DFT results

compound  symmetry  theory  formation energy per atom [eV per atom]
RbAgCoBr5  C2/c  r²SCAN+U+rVV10  -0.85
Hf3AgC  Cmcm  DFT-r2SCAN  -0.48
Zr3Ti2  #15  DFT-r2SCAN  0.06
HfZrNi2Sn2  #6  DFT-r2SCAN  -0.72
TlYIn2O6  R3  DFT-r2SCAN  -2.05
Na2CuNiF7  #74  r²SCAN+U  -2.39
LiSmGe  #189  DFT-r2SCAN  -0.80
Sr3NdTi4O12  #6  r²SCAN+U  -3.48
Nb3Te4S2  #12  r²SCAN+rVV10  -0.76
PdC10N2H10Cl6  #2  r²SCAN+rVV10  -0.26
Sc2NiIn  P4/mmm  DFT-r2SCAN  -0.51
C12H16F4O4  #2  r²SCAN+rVV10  -0.58
ScCrO2Br2  #25  r²SCAN+U+rVV10  -2.37
CrMn4Co10Si5  #166  DFT-r2SCAN  -0.46
SrPtAl3  #62  DFT-r2SCAN  -0.72
Zr4Ga3Al  #25  DFT-r2SCAN  -0.67
InHf2Te4  P2/m  r²SCAN+rVV10  -0.77
Y2O2(CO3) (yttrium dioxycarbonate)  #15  DFT-r2SCAN  -3.09
Mg3Pd4Al7  #12  DFT-r2SCAN  -0.52
Zr6Ni16Ga7  #225  DFT-r2SCAN  -0.56
Li2CdCl4  #74  DFT-r2SCAN  -1.77
NaSr2YSe4  #10  r²SCAN+rVV10  -2.14
Hf3Au2Al  #227  DFT-r2SCAN  -0.45
La4Cu3Ag  #25  DFT-r2SCAN  -0.17
Rb2Nd2US6  #12  r²SCAN+rVV10  -2.02
Ba3MgGa2  P21/c  DFT-r2SCAN  -0.27
Sc2RuAg2  I4/mmm  DFT-r2SCAN  -0.45
Sc6AgAu5  #65  DFT-r2SCAN  -0.77
Fe6Si  R-3m  DFT-r2SCAN  -0.14
Ca3Mg11  #71  DFT-r2SCAN  0.00
Cs3AgCr2O8  P-3m1  DFT-r2SCAN  -1.91
MgIr3B  #189  DFT-r2SCAN  -0.39